hexagonal W₂SeS₃ [No. 187], (0001) face, outermost layer Se, subsurface W, from the bulk band edges; HSE06; IP 5.4 eV
beta-Al₂Ca₃N₄, (100) face, outermost layer a half layer of Ca, subsurface CaN, from the bulk band edges; r2SCAN; IP 2.1 eV
trigonal VGaInF₆ [No. 149], (0001) face, outermost layer a half layer of In, subsurface 3 F, from the bulk band edges; HSE06; IP 4.9 eV
orthorhombic ZnSr₃O₄ [No. 65], (221) face, outermost layer O, subsurface SrZn, from the bulk band edges; HSE06; IP 4.8 eV
hexagonal Mg₃Yb₄H₁₄ [No. 189], (202̄1) face, outermost layer 2 H (out of 5 H), subsurface H, from the bulk band edges; r2SCAN; IP 3.0 eV
monoclinic K₂Co(HPO₃)₂·2H₂O [No. 12], (001) face, outermost layer H, subsurface O, from the bulk band edges; r²SCAN+U; IP 5.5 eV
monoclinic IrLa₂LiO₆ [No. 14], (001) face, outermost layer La₂O₂, subsurface 2 O, from the bulk band edges; HSE06; IP 4.2 eV
monoclinic ZrF₄ [No. 14], (110) face, outermost layer a half layer of F, subsurface F, a half layer of F and F, from the bulk band edges; HSE06; IP 12.4 eV
triclinic CuC₅N₂H₅I [No. 2], (121) face, outermost layer I, subsurface H and 2 H, from the bulk band edges; r²SCAN+rVV10; IP 5.0 eV
Ho2O2S [P-3m1], (0001) surface, ending in O over Ho, from the bulk band edges; HSE06 (remark: 4f levels left out); IP 6.0 eV
monoclinic ZnSr₂SbN [No. 11], (001) face, outermost layer Sr, subsurface Sb, from the bulk band edges; HSE06; IP 2.7 eV
tetragonal Sn₂ZnCdCu₄S₈ [No. 111], (102) face, outermost layer Cu₂CdSnS₄, subsurface S, from the bulk band edges; HSE06; IP 5.9 eV
orthorhombic AgYSrSe₃ [No. 63], (001) face, outermost layer a half layer of SrAgSe, subsurface Se, from the bulk band edges; HSE06; IP 5.2 eV
Zn3SeS2 [Cc], (010) surface, ending in Zn2SeS over Zn2S2, from the bulk band edges; r2SCAN; IP 6.2 eV
hexagonal Tb₃WO₉B [No. 173], (101̄0) face, outermost layer O, subsurface O and O, from the bulk band edges; r2SCAN (remark: 4f levels left out); IP 7.4 eV
trigonal In₂TeO₆ [No. 150], (101̄0) face, outermost layer 2 O, subsurface O, from the bulk band edges; r2SCAN; IP 8.5 eV
LaCuMgS3 [P21/m], (100) surface, ending in S over Mg, from the bulk band edges; r2SCAN; IP 5.5 eV
monoclinic NaYPO₄F [No. 12], (110) face, outermost layer F, subsurface O, from the bulk band edges; r2SCAN; IP 7.1 eV
triclinic CrSr₂N₃ [No. 2], (110) face, outermost layer Sr, subsurface 2 N, from the bulk band edges; r2SCAN (remark: The ionisation energy lies outside the usual range, so it may be wrong); IP 1.4 eV
kyanite-type Al₂GeO₅, (001) face, outermost layer 2 O, subsurface Al, from the bulk band edges; HSE06; IP 9.0 eV
monoclinic Nb₃LiO₈ [No. 14], (101̄) face, outermost layer 4 O, subsurface Nb, from the bulk band edges; r2SCAN; IP 8.3 eV
SbN2F5 [Immm], (010) surface, ending in 2 F over N, from the bulk band edges; HSE06; IP 12.0 eV
CdZn4Se5 [I-4m2], (100) surface, ending in CdZn4Se5 over CdZn4Se5, from the bulk band edges; HSE06; IP 6.2 eV
trigonal CoBaO₂ [No. 152], (011̄1) face, outermost layer a half layer of Co, subsurface O, from the bulk band edges; r²SCAN+U; IP 3.8 eV
monoclinic Zr₃Ca₂O₈ [No. 12], (311̄) face, outermost layer O, subsurface O and ZrO, from the bulk band edges; HSE06; IP 7.5 eV
tetragonal Al₂MgSiN₄ [No. 121], (102) face, outermost layer 2 N, subsurface MgAl₂Si, from the bulk band edges; r2SCAN; IP 6.1 eV
tetragonal Rh₅Ta₄Sb₅ [No. 82], (312) face, outermost layer RhSb, subsurface Ta₄Rh₃Sb₄, from the bulk band edges; HSE06; IP 4.9 eV
cubic Ga₄As₃P [No. 215], (100) face, outermost layer a half layer of Ga, subsurface AsP, from the bulk band edges; HSE06; IP 5.0 eV
monoclinic Er₃LaS₆ [No. 11], (100) face, outermost layer S, subsurface Er and S, from the bulk band edges; r2SCAN (remark: 4f levels left out); IP 5.4 eV
tetragonal VAgF₆ [No. 132], (102) face, outermost layer F, subsurface F and F, from the bulk band edges; HSE06; IP 9.2 eV
orthorhombic Mg₄Se₃S [No. 31], (110) face, outermost layer MgS, subsurface MgSe, from the bulk band edges; r²SCAN+rVV10; IP 6.5 eV
orthorhombic CdMgTe₂ [No. 38], (010) face, outermost layer a half layer of CdTe, subsurface MgTe, from the bulk band edges; r²SCAN+rVV10; IP 5.2 eV